DFT results

Within revPBE, a neutral Ta interstitial in KTaO3 [Pm-3m] (40-atom cell) (remark: doubtful: the moment doesn't fit the electron count, so bands are partly filled on this k-mesh) is found to have a net spin moment of the cell of 1.964 μB and a largest spin moment on one atom of 1.119 μB.

The point defect Cl_O in antifluorite potassium monoxide (1 out of 8) was studied in WC (remark: doubtful), where its net spin moment of the cell equals 0.106 μB and its largest spin moment on one atom equals 0.001 μB.

The neutral point defect Nᵢ in monoclinic YGaAl₄N₆ [Cm] (calculated in a cell of 36 atoms) was studied in GGA-PBE, where its net spin moment of the cell equals 1 μB and its largest spin moment on one atom equals 0.609 μB.

Zn substituting for Al in Sc2AlN3 [P21/m] (1 in 4) was studied in HSE06 hybrid DFT (remark: doubtful), where its net spin moment of the cell equals 0.000 μB and its largest spin moment on one atom equals 0.000 μB.

Within GGA-PBEsol, P substituting for C in C [Fd-3m] (1 in 54) (remark: doubtful) is found to have a net spin moment of the cell of 0.001 μB and a largest spin moment on one atom of 0.000 μB.

The point defect Pb_Bi in rhombohedral Li₃BiS₃ [R3c] (25% Pb doping) was studied in PBE+D3(BJ), where its net spin moment of the cell equals 0.912 μB and its largest spin moment on one atom equals 0.105 μB.

Within LDA+U, the point defect Bi_Ti in natisite-type lithium titanosilicate (1 out of 4) is found to have a net spin moment of the cell of 0.960 μB and a largest spin moment on one atom of 0.200 μB.

Within WC, the neutral point defect Hᵢ in tetragonal zinc monoselenide [I-4m2] ((001)-oriented, in-plane biaxial strain of +1.2%, supercell size 32 atoms) is found to have a net spin moment of the cell of 0.926 μB and a largest spin moment on one atom of 0.316 μB.

Within rev-vdW-DF2, a vanadium dopant on a W site in hexagonal ordered W₀.₅Mo₀.₅Te₂ [P-6m2] (1 out of 4) (remark: doubtful: the moment doesn't fit the electron count, so bands are partly filled on this k-mesh) is found to have a net spin moment of the cell of 0.607 μB and a largest spin moment on one atom of 0.317 μB.

A neutral Ge vacancy (6-fold site) in Ge2SiN4 [R3m] (28-atom cell) was studied in GGA-PBEsol, where its net spin moment of the cell equals 3.965 μB and its largest spin moment on one atom equals 0.469 μB.

The point defect N_O (3-fold site) in tetragonal HfZr₂TiO₈ [P-42m] (6.25% N doping) was studied in GGA-PBE, where its net spin moment of the cell equals 1 μB and its largest spin moment on one atom equals 0.479 μB.

A neutral Ti vacancy (site 1 of 2) in BaSrTi2O6 [R3m] (30-atom cell) was studied in GGA-PBEsol, where its net spin moment of the cell equals 4 μB.